Calculated properties

compound	case	theory	remark	result
amorphous In-Ga oxide (In:Ga = 1:2)	O atom (bonded to 2 In and 1 Ga at 2.00 to 2.10 Å), defect-free, quenched sample 6	LAK on r2SCAN geometries	such values missed their lab check; a learned potential made the glass	electric quadrupole coupling constant C_Q of the O-17 nucleus -3.59 MHz
amorphous InGaZnO_x (In/Ga/Zn molar ratio 1/4/1)	O atom (bonded to 3 In; 2.72 Å from the defect) at an O vacancy holding one H (charge -1; as H on metal; the missing O was bonded to 3 Ga; nearest metals Ga at 1.7 Å, Ga at 1.7 Å, Ga at 1.7 Å, Ga at 3.5 Å and Ga at 3.7 Å)	r²SCAN	such values missed their lab check; a learned potential made the glass; metals trap two of the electrons, and in HSE06 such forms are almost never as stable as charge +1	electric quadrupole coupling constant C_Q of the O-17 nucleus 5.84 MHz; EFG asymmetry parameter η 0.28
amorphous InGaZnO_x (In/Ga/Zn molar ratio 2/3/1)	O atom (bonded to 1 In and 2 Ga at 1.85 to 2.14 Å), defect-free, quenched sample 7	r2SCAN with semicore states	such values missed their lab check; a learned potential made the glass	electric quadrupole coupling constant C_Q of the O-17 nucleus 5.48 MHz
a-In-Ga-O (cation ratio In:Ga = 3:1)	O atom (bonded to 1 In and 3 Ga; 3.37 Å from the defect) at an O vacancy holding one H (charge +1; as H on metal; the missing O was bonded to 3 In and 1 Ga; nearest metals In at 2.0 Å, In at 2.1 Å, Ga at 2.1 Å, In at 2.7 Å and Ga at 3.7 Å)	HSE06 on r2SCAN geometries	such values missed their lab check; a learned potential made the glass	electric quadrupole coupling constant C_Q of the O-17 nucleus 3.28 MHz
amorphous In-Ga-Zn oxide (In:Ga:Zn = 2:1:3)	O atom (bonded to 1 In, 1 Ga and 2 Zn; 2.98 Å from the defect) at an O vacancy holding two H (charge 0; as two H on metals; the missing O was bonded to 3 In and 1 Zn; nearest metals In at 2.0 Å, In at 2.1 Å, Zn at 2.5 Å, In at 2.6 Å and Zn at 3.2 Å)	LAK on r2SCAN geometries	such values missed their lab check; a learned potential made the glass	electric quadrupole coupling constant C_Q of the O-17 nucleus 3.39 MHz
a-Ga-Zn-O (cation ratio Ga:Zn = 1:5)	O atom (bonded to 1 Ga and 2 Zn; 3.50 Å from the defect) at an O vacancy (charge +2; the missing O was bonded to 2 Ga and 1 Zn; nearest metals Ga at 2.1 Å, Zn at 2.6 Å, Zn at 3.0 Å, Ga at 3.3 Å and Zn at 3.4 Å)	LAK on r2SCAN geometries	such values missed their lab check; a learned potential made the glass	electric quadrupole coupling constant C_Q of the O-17 nucleus 5.03 MHz
amorphous InGaZnO_x (In/Ga/Zn molar ratio 1/3/2)	O atom (bonded to 1 In and 2 Ga; 3.30 Å from the defect) at an O vacancy (charge 0; the missing O was bonded to 2 In and 1 Ga; nearest metals In at 1.3 Å, In at 1.8 Å, Ga at 2.9 Å, Zn at 3.3 Å and Zn at 3.5 Å)	HSE06 on r2SCAN geometries	such values missed their lab check; a learned potential made the glass	electric quadrupole coupling constant C_Q of the O-17 nucleus 5.87 MHz
In2O3 with an amorphous structure	O atom (bonded to 3 In; to 4 In without the defect; 3.70 Å from the defect) at interstitial H (charge -1; as a hydroxyl; nearest metals In at 2.5 Å, In at 2.6 Å, In at 2.7 Å, In at 2.9 Å and In at 3.0 Å)	LAK on r2SCAN geometries	such values missed their lab check; a learned potential made the glass; it may ionize in a larger cell; metals trap two of the electrons, and in HSE06 such forms are almost never as stable as charge +1; the sign means little, as η is near 1	electric quadrupole coupling constant C_Q of the O-17 nucleus 3.08 MHz
amorphous InGaZnO_x (In/Ga/Zn molar ratio 2/1/2)	O atom (bonded to 1 In, 1 Ga and 2 Zn; 2.95 Å from the defect) at an O vacancy holding one H (charge +1; as H on metal; the missing O was bonded to 2 Ga and 1 Zn; nearest metals Ga at 1.7 Å, Zn at 2.1 Å, Ga at 2.8 Å, Zn at 2.9 Å and In at 3.4 Å)	LAK on r2SCAN geometries	such values missed their lab check; a learned potential made the glass; includes a lasting rearrangement of the glass; the sign means little, as η is near 1	electric quadrupole coupling constant C_Q of the O-17 nucleus 2.21 MHz
amorphous InGaZnO_x (In/Ga/Zn molar ratio 4/2/3)	O atom (bonded to 1 In and 3 Ga; 2.80 Å from the defect) at an O vacancy with one H 2.8 Å away (charge -1; as H on metal; the missing O was bonded to 3 In; the metals nearest to the vacant site are In at 1.9 Å, In at 2.0 Å, In at 2.5 Å, In at 3.1 Å and In at 3.2 Å)	LAK on r2SCAN geometries	such values missed their lab check; a learned potential made the glass; metals trap two of the electrons, and in HSE06 such forms are almost never as stable as charge +1	electric quadrupole coupling constant C_Q of the O-17 nucleus -3.43 MHz
a-In-Zn-O (cation ratio In:Zn = 1:3)	O atom (bonded to 4 Zn at 1.96 to 2.08 Å), defect-free, quenched sample 6	r2SCAN with semicore states	such values missed their lab check; a learned potential made the glass	electric quadrupole coupling constant C_Q of the O-17 nucleus 1.92 MHz
amorphous InGaZnO_x (In/Ga/Zn molar ratio 10/1/1)	O atom (bonded to 3 In and 1 Zn at 2.03 to 2.35 Å), defect-free, quenched sample 6	r2SCAN with semicore states	such values missed their lab check; a learned potential made the glass	electric quadrupole coupling constant C_Q of the O-17 nucleus 1.46 MHz
a-In-Ga-O (cation ratio In:Ga = 1:5)	O atom (bonded to 3 Ga at 1.85 to 2.03 Å), defect-free, quenched sample 3	r2SCAN with semicore states	such values missed their lab check; a learned potential made the glass	electric quadrupole coupling constant C_Q of the O-17 nucleus 5.10 MHz
amorphous InGaZnO_x (In/Ga/Zn molar ratio 1/1/2)	O atom (bonded to 1 In, 1 Ga and 1 Zn; to 1 In, 1 Ga and 2 Zn without the defect; 2.45 Å from the defect) at an O vacancy (charge +2; the missing O was bonded to 2 In, 1 Ga and 1 Zn; nearest metals In at 2.3 Å, Zn at 2.5 Å, Ga at 2.8 Å, In at 2.8 Å and Ga at 3.0 Å)	r²SCAN	such values missed their lab check; a learned potential made the glass	electric quadrupole coupling constant C_Q of the O-17 nucleus 4.97 MHz; EFG asymmetry parameter η 0.42
a-In-Zn-O (cation ratio In:Zn = 2:1)	O atom (bonded to 1 In and 3 Zn; 3.09 Å from the defect) at an O vacancy (charge 0; the missing O was bonded to 1 In and 2 Zn; nearest metals Zn at 1.7 Å, In at 1.8 Å, Zn at 2.4 Å, In at 3.5 Å and In at 3.5 Å)	r²SCAN	such values missed their lab check; a learned potential made the glass; includes a lasting rearrangement of the glass	electric quadrupole coupling constant C_Q of the O-17 nucleus 1.75 MHz; EFG asymmetry parameter η 0.70
a-In-Zn-O (cation ratio In:Zn = 1:2)	O atom (bonded to 1 In and 3 Zn; 3.33 Å from the defect) at an O vacancy holding one H (charge +1; as H on metal; the missing O was bonded to 2 In and 1 Zn; nearest metals Zn at 1.8 Å, In at 2.0 Å, In at 2.3 Å, In at 3.2 Å and Zn at 3.5 Å)	r²SCAN	such values missed their lab check; a learned potential made the glass	electric quadrupole coupling constant C_Q of the O-17 nucleus -3.75 MHz; EFG asymmetry parameter η 0.61
a-In-Zn-O (cation ratio In:Zn = 1:1)	O atom (of a hydroxyl; neighbours In at 2.08 Å (which has 5 O), In at 2.32 Å (6 O), In at 2.39 Å (6 O); H at 1.013 Å; 1.01 Å from the defect) at interstitial H (charge +1; as a hydroxyl; nearest metals Zn at 2.5 Å, In at 2.6 Å, In at 2.6 Å, In at 2.7 Å and In at 3.1 Å)	HSE06 on r2SCAN geometries	such values missed their lab check; a learned potential made the glass; includes a lasting rearrangement of the glass	electric quadrupole coupling constant C_Q of the O-17 nucleus 3.98 MHz; EFG asymmetry parameter η 0.63
a-Ga-Zn-O (cation ratio Ga:Zn = 1:2)	O atom (bonded to 2 Ga and 1 Zn; 3.75 Å from the defect) at interstitial H (charge +1; as a hydroxyl; nearest metals Ga at 2.5 Å, Zn at 2.5 Å, Zn at 2.8 Å, Ga at 3.0 Å and Zn at 3.3 Å)	r²SCAN	such values missed their lab check; a learned potential made the glass; includes a lasting rearrangement of the glass	electric quadrupole coupling constant C_Q of the O-17 nucleus 5.65 MHz; EFG asymmetry parameter η 0.28
amorphous InGaZnO_x (In/Ga/Zn molar ratio 5/1/6)	O atom (bonded to 1 In and 3 Zn; 3.69 Å from the defect) at an O vacancy with one H 2.5 Å away (charge -1; as H on metal; the missing O was bonded to 2 In and 2 Zn; the metals nearest to the vacant site are In at 1.6 Å, In at 1.9 Å, In at 2.5 Å, Zn at 2.5 Å and Zn at 2.8 Å)	LAK on r2SCAN geometries	such values missed their lab check; a learned potential made the glass; it may ionize in a larger cell; metals trap two of the electrons, and in HSE06 such forms are almost never as stable as charge +1; includes a lasting rearrangement of the glass; the sign means little, as η is near 1	electric quadrupole coupling constant C_Q of the O-17 nucleus -1.79 MHz
Ga2O3 with an amorphous structure	O atom (bonded to 3 Ga; 3.54 Å from the defect) at interstitial H (charge +1; as a hydroxyl; nearest metals Ga at 2.4 Å, Ga at 2.4 Å, Ga at 2.8 Å, Ga at 3.0 Å and Ga at 3.3 Å)	HSE06 on r2SCAN geometries	such values missed their lab check; a learned potential made the glass	electric quadrupole coupling constant C_Q of the O-17 nucleus 5.65 MHz
amorphous InGaZnO_x (In/Ga/Zn molar ratio 3/1/2)	O atom (bonded to 1 In and 2 Ga; to 2 In and 2 Ga without the defect; 2.60 Å from the defect) at an O vacancy (charge +2; the missing O was bonded to 1 In, 2 Ga and 1 Zn; nearest metals Zn at 2.2 Å, Ga at 2.3 Å, Ga at 2.4 Å, In at 2.5 Å and Zn at 3.4 Å)	r²SCAN	such values missed their lab check; a learned potential made the glass	electric quadrupole coupling constant C_Q of the O-17 nucleus 5.46 MHz; EFG asymmetry parameter η 0.23
a-Ga-Zn-O (cation ratio Ga:Zn = 1:1)	O atom (bonded to 2 Ga and 1 Zn; 3.98 Å from the defect) at interstitial H (charge +1; as a hydroxyl; nearest metals Ga at 2.4 Å, Ga at 2.5 Å, Zn at 2.8 Å, Zn at 2.8 Å and Ga at 3.0 Å)	HSE06 on r2SCAN geometries	such values missed their lab check; a learned potential made the glass	electric quadrupole coupling constant C_Q of the O-17 nucleus 5.41 MHz
amorphous InGaZnO_x (In/Ga/Zn molar ratio 1/1/4)	O atom (bonded to 2 Ga and 1 Zn; 3.22 Å from the defect) at an O vacancy (charge +2; the missing O was bonded to 1 Ga and 2 Zn; nearest metals Zn at 2.1 Å, Zn at 2.3 Å, Ga at 2.9 Å, Zn at 3.1 Å and Zn at 3.2 Å)	HSE06 on r2SCAN geometries	such values missed their lab check; a learned potential made the glass	electric quadrupole coupling constant C_Q of the O-17 nucleus 4.18 MHz
amorphous In-Ga-Zn oxide (In:Ga:Zn = 3:2:1)	O atom (bonded to 1 In, 1 Ga and 2 Zn; 3.36 Å from the defect) at an O vacancy (charge +2; the missing O was bonded to 1 In, 2 Ga and 1 Zn; nearest metals In at 2.3 Å, Zn at 2.4 Å, Ga at 2.6 Å, Ga at 2.7 Å and Ga at 3.1 Å)	LAK on r2SCAN geometries	such values missed their lab check; a learned potential made the glass	electric quadrupole coupling constant C_Q of the O-17 nucleus -2.49 MHz
amorphous InGaZnO_x (In/Ga/Zn molar ratio 1/3/6)	O atom (neighbours Ga at 1.88 Å (which has 4 O), Zn at 1.97 Å (4 O), Zn at 2.04 Å (3 O), In at 2.13 Å (5 O); 2.62 Å from the defect) at an O vacancy holding one H (charge +1; as H on metal; the missing O was bonded to 1 Ga and 3 Zn; nearest metals Zn at 1.8 Å, Zn at 1.8 Å, Zn at 2.7 Å, Zn at 2.9 Å and Ga at 2.9 Å)	LAK on r2SCAN geometries	such values missed their lab check; a learned potential made the glass; includes a lasting rearrangement of the glass	electric quadrupole coupling constant C_Q of the O-17 nucleus 1.93 MHz; EFG asymmetry parameter η 0.56
amorphous In-Ga oxide (In:Ga = 2:1)	O atom (neighbours In at 2.08 Å (which has 5 O), In at 2.11 Å (5 O), In at 2.18 Å (6 O); 2.24 Å from the defect) at an O vacancy (charge +2; the missing O was bonded to 3 In; nearest metals In at 2.2 Å, In at 2.3 Å, In at 2.5 Å, In at 3.4 Å and In at 3.4 Å)	r²SCAN	such values missed their lab check; a learned potential made the glass	electric quadrupole coupling constant C_Q of the O-17 nucleus 5.51 MHz; EFG asymmetry parameter η 0.29
a-Ga-Zn-O (cation ratio Ga:Zn = 5:1)	O atom (bonded to 2 Ga and 1 Zn; 3.66 Å from the defect) at an O vacancy holding one H (charge -1; as H on metal; the missing O was bonded to 2 Ga and 1 Zn; nearest metals Ga at 1.4 Å, Ga at 1.8 Å, Zn at 2.8 Å, Ga at 3.2 Å and Ga at 3.3 Å)	r²SCAN	such values missed their lab check; a learned potential made the glass; metals trap two of the electrons	electric quadrupole coupling constant C_Q of the O-17 nucleus 6.18 MHz; EFG asymmetry parameter η 0.35
amorphous InGaZnO4 quenched at 3 K/ps	O atom (bonded to 1 In and 3 Zn; 3.94 Å from the defect) at interstitial H (charge -1; as H on metal; nearest metals Ga at 1.8 Å, In at 1.9 Å, Ga at 2.6 Å, In at 2.8 Å and Zn at 3.5 Å)	LAK on r2SCAN geometries	such values missed their lab check; a learned potential made the glass; usually not the lowest form at this charge; includes a lasting rearrangement of the glass; the sign means little, as η is near 1	electric quadrupole coupling constant C_Q of the O-17 nucleus 2.36 MHz
a-In-Zn-O (cation ratio In:Zn = 5:1)	O atom (bonded to 4 In at 2.15 to 2.20 Å), defect-free, quenched sample 7	LAK on r2SCAN geometries	such values missed their lab check; a learned potential made the glass; the sign means little, as η is near 1	electric quadrupole coupling constant C_Q of the O-17 nucleus 1.92 MHz
a-Ga-Zn-O (cation ratio Ga:Zn = 2:1)	O atom (bonded to 2 Ga and 2 Zn; 2.57 Å from the defect) at an O vacancy (charge 0; the missing O was bonded to 2 Ga and 1 Zn; nearest metals Zn at 1.3 Å, Ga at 1.6 Å, Ga at 2.8 Å, Ga at 3.2 Å and Ga at 3.5 Å)	r²SCAN	such values missed their lab check; a learned potential made the glass; includes a lasting rearrangement of the glass	electric quadrupole coupling constant C_Q of the O-17 nucleus 2.35 MHz; EFG asymmetry parameter η 0.54
amorphous In-Ga-Zn oxide (In:Ga:Zn = 5:1:3)	O atom (bonded to 2 In and 2 Zn; to 3 In and 2 Zn without the defect; 3.25 Å from the defect) at interstitial H (charge +1; as a hydroxyl; nearest metals Ga at 2.3 Å, In at 2.5 Å, Ga at 2.8 Å, In at 2.9 Å and Zn at 3.0 Å)	r²SCAN	such values missed their lab check; a learned potential made the glass; includes a lasting rearrangement of the glass; the sign means little, as η is near 1	electric quadrupole coupling constant C_Q of the O-17 nucleus -1.83 MHz; EFG asymmetry parameter η 0.92
amorphous In-Ga-Zn oxide (In:Ga:Zn = 1:2:1)	O atom (bonded to 1 In, 2 Ga and 1 Zn; 3.19 Å from the defect) at an O vacancy with one H 3.9 Å away (charge -1; as H on metal; the missing O was bonded to 1 In, 2 Ga and 1 Zn; the metals nearest to the vacant site are Ga at 1.8 Å, In at 2.0 Å, In at 2.2 Å, Zn at 2.5 Å and In at 3.2 Å)	LAK on r2SCAN geometries	such values missed their lab check; a learned potential made the glass; the structure isn't a minimum in HSE06; metals trap two of the electrons, and in HSE06 such forms are almost never as stable as charge +1	electric quadrupole coupling constant C_Q of the O-17 nucleus 1.91 MHz